{"formula": "ordered Ga0.8Al0.2P", "sg": "Cm, #8", "case": "+2% biaxial strain in the (001) plane", "xc": "HSE06@PBE", "calculated band gap [eV]": 2.04}
{"formula": "K2NiF4-type distrontium stannate", "sg": "I4/mmm, #139", "case": "+1% biaxial strain in the (001) plane", "xc": "r²SCAN", "strain normal to the (001) plane [%]": -0.626}
{"formula": "SnFeH2", "sg": "Cmmm, #65", "xc": "GGA-PBE", "net moment [μB per atom]": 0.51}
{"formula": "Zr2Ti2Si3Ge", "sg": "Pm, #6", "case": "+2.4% biaxial strain in the (100) plane", "xc": "GGA-PBE", "density of states within about 0.2 eV of the Fermi level [states/eV per atom]": 0.392, "energy relative to the unstrained cell [meV/atom]": 14.41, "mean in-plane stress, positive in tension [GPa]": 5.642}
{"formula": "PtP2SnSe6", "sg": "C2, #5", "case": "-0.5% uniaxial strain along [001]", "xc": "rev-vdW-DF2", "volume [Å³ per atom]": 26.1}
{"formula": "ordered CdS0.75Se0.25", "sg": "R-3m, #166", "xc": "GGA-PBEsol", "density of states at the Fermi level [states/eV per atom]": 0.082}
{"formula": "Ge2SiC", "sg": "P-6m2", "case": "at 0.5 GPa", "xc": "rev-vdW-DF2", "lowest optical phonon at the zone centre (negative if imaginary) [cm⁻¹]": -201.6}
{"formula": "MoRu11", "sg": "R32, #155", "xc": "vdW-DF", "density of states within about 0.4 eV of the Fermi level [states/eV per atom]": 0.922}
{"formula": "MnSe", "sg": "R-3m", "case": "+1.5% biaxial strain in the (0001) plane", "xc": "r²SCAN", "largest spin moment on one atom [μB]": 4.317}
{"formula": "GeIn2STe3", "sg": "R3m", "xc": "rev-vdW-DF2", "energy of formation [eV per atom]": -0.28}
{"formula": "InGa2Sb3", "sg": "P6_3mc, #186", "xc": "PET-OMat-S (machine-learned potential)", "volume [Å³ per atom]": 32.2}
{"formula": "Ag2Sn3", "sg": "P-3m1, #164", "xc": "PET-OMat-S (machine-learned potential)", "remark": "doubtful: it relaxed to a cell whose proportions differ from the given one's by over 8%", "lowest optical phonon at the zone centre (negative if imaginary) [cm⁻¹]": 42.77}